When V2RuIrO8 (space group P2/m) is calculated with BLYP (remark: doubtful: it includes the strain energy of another functional's geometry), the formation energy is -1.73 eV per atom.
When Al3B3N3Sb2P (space group P-62m) is calculated with vdW-DF-cx (remark: doubtful: it includes the strain energy of another functional's geometry), the formation energy is -0.02 eV per atom.
We ran LDA on WMoSi4 (space group P2) (remark: doubtful: it includes the strain energy of another functional's geometry) and found that its formation energy is -0.46 eV per atom.
We ran LDA on WGeSi (space group I4mm) (remark: doubtful: it includes the strain energy of another functional's geometry) and found that its formation energy is -0.20 eV per atom.
We ran vdW-DF-C09 on a two-dimensional crystal of GeBi2Se2Te2 (space group R3m) (thickness 1 layer) and found that its formation energy is -0.19 eV per atom.
We ran SevenNet-l3i5 (machine-learned potential) on Mg5ZnO6 (space group P31m) and found that its formation energy is -2.43 eV per atom.
We ran GGA-PBEsol on Mg2CdZn2S5 (space group R3m) and found that its formation energy is -1.01 eV per atom.
We ran GGA-PBEsol on Sr2ZrRuO6 (space group P4/mmm) and found that its formation energy is -2.61 eV per atom.
When Li4PbSe2I2 (space group P4/mmm) is calculated with PET-OMat-S (machine-learned potential), the formation energy is -1.03 eV per atom.
When Nb2AsP (space group Imm2) is calculated with PET-OMAD-S (machine-learned potential), the formation energy is -0.92 eV per atom.
We ran MACE-MPA-0+D3(BJ) (machine-learned potential) on AlInBPAs2 (space group C2221) and found that its formation energy is -0.03 eV per atom.
When CoCuSi2 (space group Pmn21) is calculated with MACE-MPA-0 (machine-learned potential), the formation energy is -0.23 eV per atom.
When CoNi2Al3 (space group P-3m1) is calculated with GGA-PBE (remark: doubtful: it includes the strain energy of another functional's geometry), the formation energy is -0.59 eV per atom.
When TaReS4 (space group Pm) is calculated with PET-OMat-S+D3(BJ) (machine-learned potential), the formation energy is -0.98 eV per atom.
We ran PET-OMat-S (machine-learned potential) on a two-dimensional crystal of HfSSe (space group P21/m) (thickness 1 layer) (remark: doubtful: it includes the strain energy of another functional's geometry) and found that its formation energy is -1.47 eV per atom.
We ran r²SCAN on Ag2AlGaAs2I2 (space group C2) (remark: doubtful: it includes the strain energy of another functional's geometry) and found that its formation energy is -0.26 eV per atom.
When YPbPS (space group P4/mmm) is calculated with GGA-PBEsol, the formation energy is -1.08 eV per atom.
When Li4SSe (space group R-3m) is calculated with LDA (remark: doubtful: it includes the strain energy of another functional's geometry), the formation energy is -1.37 eV per atom.
When C40 tantalum disilicide is calculated with LDA (remark: doubtful: it includes the strain energy of another functional's geometry), the formation energy is -0.58 eV per atom. When TaSi2 (P6422) is measured, the formation enthalpy is -28 kcal/mol, or -0.405 eV/atom (C40).
When SnPtS2Se2 (space group Pm) is calculated with r²SCAN (remark: doubtful: it includes the strain energy of another functional's geometry), the formation energy is -0.47 eV per atom.
When 4H-SiC (space group P63mc) is calculated with AM05 (remark: doubtful: it includes the strain energy of another functional's geometry), the formation energy is -0.26 eV per atom. Measurements on it find a formation enthalpy of -66.6 kJ/mol (4H).
When Hf4Sn2SiGeO16 (space group P-4m2) is calculated with r²SCAN, the formation energy is -2.82 eV per atom.
We ran r²SCAN+rVV10 on Se2S7 (space group P1) (remark: doubtful: it includes the strain energy of another functional's geometry) and found that its formation energy is -0.03 eV per atom.
When rock-salt zinc oxide (space group Fm-3m) is calculated with GGA-PBE (remark: doubtful: it includes the strain energy of another functional's geometry), the formation energy is -1.27 eV per atom. Measurements on ZnO (P63mc) find a formation enthalpy of -348.28 kJ/mol (298.15 K).